First-principles data

compound  system  method  remark  result
gaseous SiEt2Cl⁻  singlet, anion of: chlorodiethylsilicon  ωB97X-D3(BJ)  -  Si(center)–C(ligand) distance 1.937 angstrom; silicon–chlorine distance 2.254 angstrom; angle C-Si-C 97 °; bond angle ∠(C–Si–Cl) 96 °
the second transition state in the aqueous cleavage of the Si-C bond of Si(OH)3-CH3 (a cluster model of a low-k organosilicate) by water (helped by ethylenediamine)  3 further explicit waters, etchant at 1 mol/L, associative path; at this point: Si-C breaks and H transfer  B3LYP-D4/C-PCM  -  Si–C(leaving group) distance 2.783 angstrom; absolute value of the imaginary frequency 297 cm-1
the transition state of the gas-phase ligand exchange Al(CH3)2Cl + SiH2Cl2 → AlH(CH3)Cl + SiHCl2CH3  singlet path  ωB97X-D3(BJ)  -  length of the developing silicon–carbon bond 2.22 angstrom; Mayer bond index for the forming Si-C bond 0.57
gaseous SiMe3(dmae)  name: (2-dimethylaminoethoxy)trimethylsilane  ωB97X-D3(BJ)  -  Si(center)–C(ligand) distance 1.870 angstrom; silicon–oxygen distance 1.658 angstrom; silicon–nitrogen distance 3.436 angstrom; smallest C–Si–C bond angle 109 °; maximum C-Si-C angle 110 °; smallest ∠(C–Si–N) 75 °
first intermediate in the aqueous cleavage of the Si-C bond of SiF3-CH3 (a cluster model of a low-k organosilicate) by water  2 further explicit waters, in pure water, associative path; at this point: adduct  B3LYP-D4/C-PCM  -  Si–C(leaving group) distance 1.852 angstrom; d(Si–O) of the new bond 1.937 angstrom; new bond–leaving group bond angle 92 °
transition state of the gas-phase reaction RuO4 + Si(CH3)(OSiH3)3 → RuO3(OSi(OSiH3)3)(CH3)  singlet path; second reactant: a molecular model of a methyl; surface modeled: a low-k organosilicate  ωB97X-D3(BJ)  spin-contaminated  distance between the Si and C atoms of the bond being broken 2.12 angstrom; order of the breaking silicon-carbon bond from Mayer analysis 0.51; length of the developing ruthenium–carbon bond 2.38 angstrom; Mayer bond index for the forming Ru-C bond 0.60; length of the developing silicon–oxygen bond 1.81 angstrom; Mayer bond index for the forming Si-O bond 0.71
the product complex of the gas-phase ligand exchange Al(CH3CH(CH3)O)(CH3)2 + SiH2Cl2 → Al(CH3CH(CH3)O)(CH3)Cl + SiH2ClCH3  singlet  ωB97X-D3(BJ)  -  r(Si–C) for the bond made in the reaction 1.85 angstrom; MBO of the Si–C bond that forms in the reaction 1.16
the product complex of the gas-phase reaction RuCp2 + SiH(NH2)3 → RuHCp + Si(NH2)3(cyclo[CHCHCHCHCH])  singlet; second reactant: a molecular model of a hydride on nitride; surface modeled: silicon nitride  ωB97X-D3(BJ)  -  r(Si–C) for the bond made in the reaction 1.89 angstrom; MBO of the Si–C bond that forms in the reaction 0.98
gaseous SiMe(SiH3)  name: methyl(silyl)silicon  ωB97X-D3(BJ)  -  Si(center)–C(ligand) distance 1.899 angstrom; silicon–silicon distance 2.375 angstrom; C-Si-Si angle (at the central atom) 93 degrees
gaseous Si(vinyl)Cl⁻  doublet, anion of: chloro(vinyl)silicon  ωB97X-D3(BJ)  -  Si(center)–C(ligand) distance 1.862 angstrom; silicon–chlorine distance 2.222 angstrom; bond angle ∠(C–Si–Cl) 99 °
second transition state in the aqueous cleavage of the Si-C bond of Si(OH)2F-CH2SiH3 (a cluster model of SiC or SiCO) by HF2⁻  3 further explicit waters, etchant at 1 mol/L, associative path; at this point: Si-C breaks and H transfer  B3LYP-D4/C-PCM  -  Si–C(leaving group) distance 2.057 angstrom; absolute value of the imaginary frequency 977 cm-1
first intermediate in the aqueous cleavage of the Si-C bond of Si(OH)3-CH2SiH3 (a cluster model of SiC or SiCO) by acid hydrolysis with H3O⁺  2 further explicit waters, etchant at 1 mol/L, dissociative path; at this point: with the bond whole  B3LYP-D4/C-PCM  -  Si–C(leaving group) distance 2.186 angstrom
transition state of the gas-phase ligand exchange Pt(CH3)2(cod) + Si2H6 → PtH(CH3)(cod) + CH3SiH2SiH3  singlet path, step 2 of 2; cod: 1,5-cyclooctadiene  ωB97X-D3(BJ)  -  r(Si–C) for the bond made in the reaction 2.06 angstrom; MBO of the Si–C bond that forms in the reaction 0.79
gaseous SiMe3(dmp)  name: (3-dimethylaminopropyl)trimethylsilane  ωB97X-D3(BJ)  -  Si(center)–C(ligand) distance 1.877 angstrom; silicon–nitrogen distance 4.751 angstrom; smallest C–Si–C bond angle 109 °; maximum C-Si-C angle 110 °; smallest ∠(C–Si–N) 19 °; max. bond angle C-Si-N 118 °
first transition state in the aqueous cleavage of the Si-C bond of Si(OH)3-CH2SiH3 (a cluster model of SiC or SiCO) by HF2⁻  no further explicit waters, etchant at 1 mol/L, associative path; at this point: Si-F forms  B3LYP-D4/C-PCM  -  Si–C(leaving group) distance 1.863 angstrom; absolute value of the imaginary frequency 128 cm-1; r(Si–F, forming) 2.142 angstrom; angle θ between the incipient bond and the bond to the leaving group (LG) 84 °
intermediate in the aqueous cleavage of the Si-C bond of Si(OH)2F-CH2SiH3 (a cluster model of SiC or SiCO) by acid hydrolysis with H3O⁺  3 further explicit waters, etchant at 1 mol/L, direct path with no adduct; at this point: with the bond whole  B3LYP-D4/C-PCM  -  Si–C(leaving group) distance 1.965 angstrom